Computed values

Compound	Symmetry	System	Functional	Remark	Result	experiment
wurtzite GaP	P6$_3$mc	(11-20) face, 11.6 Å thin film	PBEsol+D3(BJ)	doubtful: it includes the strain energy of another functional's geometry	specific surface energy 1.08 J/m^2	GaP (F-43m): surface energy = 1.5 J/m² (single crystal, (110) face, indentation bend fracture)
BaCuSbF	P4/nmm	(100) face, 4.5 Å thin film	PBEsol+D3(BJ)	-	density of states N(E) averaged over approximately E$_F$ ± 0.2 eV 0.329 states/eV per atom	-
MoSeTe	C2/m	-	PET-MAD-S 1.6+D3(BJ) (machine-learned potential)	without LO-TO splitting	highest-frequency Γ mode without LO–TO splitting 319 1/cm	-
SrCaSn2O6	I-42m	-	HSE06@PBE	-	calculated energy gap 3.69 eV	-